Ca6NiSb2 in P-62m, #189 by r2SCAN+rVV10 => shear modulus G 24.5 GPa, Young's modulus 60.7 GPa, ν 0.24, ρ 3.41 g/cc, bulk modulus 38.7 GPa, universal elastic anisotropy (AU) 0.10
ZrTi2Pd3 in P4/mmm, #123 by DFT (r2SCAN) => electronic density of states at the Fermi level N(EF) 0.83 per eV per atom
NbWIrPt in Pmmm, #47, Mössbauer signal from 193Ir nuclei by DFT (r2SCAN) => δ(Ir) relative to metallic Ir 0.75 mm/s
Mn2Rh3Si in Cmmm, #65 by DFT (r2SCAN) => elastic stiffness C44 103 GPa, elastic stiffness C55 103 GPa, elastic stiffness C66 85.8 GPa
C7H17Br2MnNO4 in P21, #4 by r2SCAN+rVV10 shifted to the HSE06 gap => principal refractive index at 589 nm (12° from a) 1.62, RI at 589 nm (13° from the c axis) 1.65, refractive index along the b axis at 589 nm 1.65
CsLiPbCl4 in P21/m, #11 by r2SCAN shifted to the HSE06 gap + spin-orbit coupling => zero-frequency electronic refractive index 1.86, high-frequency dielectric constant 3.47, refractive index at 589 nm 1.92, Δn (long-wavelength limit) 0.080, birefringence (λ = 589 nm) 0.088, constringence 22
Ag2Al3 in R-3m, #166 by DFT (r2SCAN) => volume per atom 16 Å³/atom
CsK2ZrBr8 in P2/m, #10 by r2SCAN+rVV10 => E_f -1.6 eV per atom
Ca3Cu8Sn4 in P63mc by DFT (r2SCAN) => bulk elastic modulus 79 GPa
Ba8IrF2 in C2/m, #12 by r2SCAN+rVV10 => total DOS at the Fermi energy calculated with SOC 0.71 per eV per atom
Y4PtAg3 in P4/mmm, #123 by DFT (r2SCAN) => average Bader charge of Y 1.64 e, average Bader charge of Pt -2.01 e, average Bader charge of Ag -1.51 e
BaCa5Te6 in C2/m, #12 by hybrid DFT (HSE06) => theoretical band-gap energy 2.3 eV